First-principles data

| Crystal | Space group | Case | Functional | Remark | Result |
|---|---|---|---|---|---|
| aluminium nitride (AlN) | - | Sr_Al center, charge +2, spin 3/2, about Cs symmetry, nucleus: Al with 4 N at 1.87 to 1.92 Å, 1.92 Å from the atom with the most spin | DD-PBE0 on HSE06 geometries | the ground state is unsure | e²qQ/h of ²⁷Al 7.80 MHz; atomic spin population (Voronoi partitioning) -0.005 electrons |
| amorphous 3:2:1 indium-gallium-zinc oxide | - | O atom (neighbours Ga at 1.81 Å (which has 4 O), In at 2.14 Å (6 O), In at 2.21 Å (5 O); 3.12 Å from the defect) at an O vacancy (charge 0; the missing O was bonded to 1 In, 1 Ga and 2 Zn; nearest metals Ga at 1.7 Å, Zn at 2.0 Å, In at 2.4 Å, Zn at 2.5 Å and Ga at 3.2 Å), 1 eV line broadening, absolute energy scale set by the measured peak of ZnO | LAK with a full core hole on r2SCAN geometries | such values missed their lab check; a learned potential made the glass | X-ray absorption onset E_onset at the O K edge (0.25 Mb criterion) 531.78 eV; center of gravity of the O K-edge absorption from 528 to 548 eV 538.20 eV; position of the 1st of 3 absorption peaks at the O K edge 533.8 eV; E_peak (O K-edge XAS, 2nd of 3 peaks) 536.0 eV; E_peak (O K-edge absorption, peak 3 of 3) 543.5 eV |
| ZrC | Fm-3m | Zn migration by the vacancy mechanism, on C's site, paired with a vacancy of C | r2SCAN | - | QB(Zn, TS) from Bader charge analysis -0.61 e; magnetic moment of Zn at the transition state 0.01 μ_B; relaxation volume at the saddle point 19.6 Å3; minimum Zn-C distance at the transition state 2.03 Å; minimum Zn-Zr distance at the transition state 2.53 Å |
| H3PO4-mediated Si–N bond hydrolysis in Si(OH)3–NHSi(CH3)3 (SiCN cluster model) in water | - | 1 M etchant, 3 more waters treated explicitly, associative channel | PBE0-D3(BJ)/SMD//B3LYP-D4 | this method missed its lab check; the change with temperature is unreliable; ωB97M-V's Si-N barriers are far below those from measured etch rates | log10 k (Eyring, per bond, k in s⁻¹, 80 °C, 1 M etchant) 6.3; log10 k (Eyring, per bond, k in s⁻¹, 160 °C, 1 M etchant) 5.8 |